First-principles data

| Compound | Symmetry | System | Functional | Remark | Result | observed |
|---|---|---|---|---|---|---|
| MoNiB2 | Pnma | (001) surface, 13.4 Å film | DFT-LDA | - | N(E) within ~0.2 eV of E_F 0.325 states/eV per atom | - |
| tetragonal KNaLaTaO5 | P4/nmm | titanium on the tantalum site, 1 out of 4 | TASK | - | calculated widest gap in the density of states around E_F 4.864 eV; calculated energy of the lowest unoccupied state relative to the highest occupied state 0.269 eV | - |
| monoclinic Hf2Fe2Cu | C2/c | - | OFR2 | - | N(E) within ~0.4 eV of E_F 1.019 states/eV per atom | - |
| orthorhombic Sc5Fe2Cu | Fmmm | silver on the copper site, 1 out of 4 | DFT (PBEsol) | - | substitutional energy -0.22 eV | - |
| tetragonal CaSn2S3 | I4/mmm | bismuth on the tin site, 1 out of 10 | r2SCAN meta-GGA | - | lattice parameter along the a axis 4.098 angstrom; c 17.39 angstrom; average bond length at the dopant site (6 nearest neighbors) 2.875 angstrom; lattice volume change on a per-atom basis 0.430 % | - |
| Sc2Cu2Sn | Cmmm | (110) surface, 7.9 Å film | r2SCAN meta-GGA | - | N(E) within ~0.2 eV of E_F 0.734 states/eV per atom | - |
| Cd3Hg3S4Se2 | P1 | - | r2SCAN meta-GGA | - | E_f -0.49 eV/atom | - |
| tetragonal TiNbO4 | I4_1md | (110) surface plane, 9.4-Å-thick slab | PBEsol+DMFT | - | largest lasting magnetic moment of any d shell in the paramagnetic regime 0.190 μB; largest instantaneous d-electron local moment 1.439 μB | - |
| rhombohedral Mg4Ag3Sn | R-3m | (11-20) surface plane, 4.7-Å-thick slab | DFT-LDA | - | N(E) within ~0.2 eV of E_F 0.359 states/eV per atom | - |
| Sb2AsS2 | C2/m | Ru substituting for S (3-fold site), 1 in 12 | r²SCAN+rVV10 | - | average bond length at the dopant site (3 nearest neighbors) 2.500 angstrom; lattice volume change on a per-atom basis -1.428 % | - |
| tetragonal Fe2Pt3Ni | P4/mmm | (110) surface plane, 3.8-Å-thick slab | HSEsol | - | calculated band gap 0.00 eV | - |
| monoclinic Ag4Zn | C2/m | copper on the silver site (next to 8 Ag and 4 Zn), 1 out of 28 | PET-MAD-S 1.6 (machine-learned potential) | - | substitutional energy 0.24 eV | - |
| hexagonal Y3MnAl3Ge2 | P-62m | - | SevenNet-0 (machine-learned potential) | - | atomic volume 19.8 Å3/atom | - |
| RbK2Tl3I6 | C2/m | - | r2SCAN meta-GGA | - | isotropic aggregate V_S 1.145 km s⁻¹; θ_D^el 106.9 K | - |
| L21 Co2FeAl | - | indium on the iron site, 1 out of 8 | r2SCAN meta-GGA | - | substitutional energy 1.91 eV | - |
| trigonal Na2ThAs2 | P-3m1 | - | MACE-MPA-0 (machine-learned potential) | - | lowest zone-centre optic mode frequency (negative when imaginary) 102.8 1/cm | - |
| tetragonal Ag7Al | I4/mmm | (100) surface plane, 4.0-Å-thick slab | HSEsol | - | N(E) within ~0.2 eV of E_F 0.293 states/eV per atom | - |
| monoclinic NiNb2S6 | C2/m | neutral missing niobium atom, 27-atom cell, μ_i = μ_i(pure element) | r2SCAN meta-GGA | doubtful: it includes the strain energy of another functional's geometry | E_f 6.72 eV | - |
| monoclinic ScTi7As8 | Cm | - | r2SCAN meta-GGA | - | mean separation ⟨d⟩ between scandium and its 6 closest neighbors 2.669 angstrom; mean separation ⟨d⟩ between titanium and its 6 closest neighbors 2.598 angstrom | - |
| monoclinic WO3 | P21/c | Na substituting for W (site 2 of 2), 1 in 8 | HSE06 hybrid DFT | - | calculated widest gap in the density of states around E_F 2.014 eV; calculated energy of the lowest unoccupied state relative to the highest occupied state 2.014 eV; total spin magnetic moment of the cell 3 μB; maximum site-projected spin moment 1.129 μB | undoped WO3 (P21/c): band gap 2.6 eV (bulk) |
| Y3Rh2Sn | - | (101) film, ~10 Å thick, indexed on the ordered crystal's axes, outermost Rh replaced by Ir | HSE06 hybrid DFT | - | work function Φ 3.16 eV | - |
| orthorhombic Ti6CrGa5 | Immm | (001) surface plane, 6.0-Å-thick slab | r2SCAN meta-GGA | doubtful | nearest-neighbor distance averaged over all atoms 2.733 angstrom; vertical distance between the film's topmost and bottommost nuclei 4.154 angstrom; min. internuclear distance 2.709 angstrom | - |
| rhombohedral ordered Sr0.375Ca0.625 | R-3m | - | DFT (PBEsol) | - | second-order elastic constant C33 32.34 GPa; second-order elastic constant C44 6.86 GPa; Hill-averaged Poisson ratio 0.287; longitudinal acoustic velocity (polycrystalline average) 3.454 km s⁻¹; isotropic aggregate V_S 1.887 km s⁻¹; θ_D^el 176.7 K | - |
| tetragonal SrPdAgGe2 | I-4m2 | indium on the palladium site, 1 out of 5 | r2SCAN meta-GGA | - | N(E) within ~0.4 eV of E_F 0.378 states/eV per atom | - |